According to GAM, trigonal Al3In3P2Sb4 (P3m1, No. 156) (at 6 GPa) (remark: without LO-TO splitting) has a highest Γ-point phonon frequency of 450 cm-1.
At the AM05 level, Ba2N2H (C2/c) shows a mean atomic volume of 20.3 A^3/atom.
At the GGA-PBEsol level, monoclinic Cd3HgSSe2Te (Cm, No. 8) shows a formation enthalpy of -0.44 eV atom⁻¹.
At the mBEEF level, orthorhombic PdPtRhY (Pmmm, No. 47) shows a mean atomic volume of 16.6 A^3/atom.
At the HISS level, Hf2ZrSiO8 (I-42m) shows a calculated minimum direct band gap of 6.879 eV.
According to r2SCAN meta-GGA, cubic Ir7W (Fm-3m, No. 225) has a DOS within ~0.2 eV of EF of 0.659 states/eV per atom.
At the r2SCAN+SOC level, AuAg4 (I4/m) shows a formation enthalpy of -0.05 eV atom⁻¹.
At the HSEsol level, triclinic AgAuHgSeSiTe3 (P1, No. 1) shows a calculated energy band gap of 0.62 eV.
At the r2SCAN meta-GGA level, orthorhombic BeCd4Se3Te2 (Imm2, No. 44) (at 3 GPa) (remark: without LO-TO splitting) shows a highest Γ-point phonon frequency of 456 cm-1.
According to r2SCAN meta-GGA, Zr3Sb2 (R-3m) has a DOS within ~0.2 eV of EF of 0.868 states/eV per atom.
At the vdW-DF level, L12 Pt3In (Pm-3m) shows a DOS within ~0.2 eV of EF of 0.879 states/eV per atom and a Fermi-surface average of vF of 3.596 10⁵ m/s.
At the r2SCAN meta-GGA level, tetragonal SiTiZr (I4/mmm, No. 139) (+2.4% biaxial strain in the (001) plane) shows an a of 3.869 Å, a length of lattice vector c of 14.57 Å, a volumetric mass density of 5.091 g/cm^3, a ⟨dNN⟩ of 2.743 Å, a shortest Zr nearest-neighbour distance of 2.816 Å and a longest Zr bond length in the first coordination shell of 2.819 Å.
According to HSE06 hybrid DFT, trigonal Ga3InP3Sb (P3m1, No. 156) has a mean atomic volume of 23.7 A^3/atom.
According to PBEsol+DMFT, cubic LaRhTe (F-43m, No. 216) (on the lattice of ScRhTe) has a calculated energy band gap of 0.98 eV.
According to LAK, cubic InIrMgZr (F-43m, No. 216) (+1.5% biaxial strain in the (001) plane) has a calculated energy band gap of 0.80 eV.
At the GGA-PBEsol level, tetragonal Ag2CuPt5 (I4/mmm, No. 139) shows a VRH shear modulus G of 73.46 GPa, a modulus of elasticity (Hill average) of 198.8 GPa, a C11 of 360.7 GPa, a C12 of 136.4 GPa, a C13 of 187.1 GPa and a C33 of 284.0 GPa.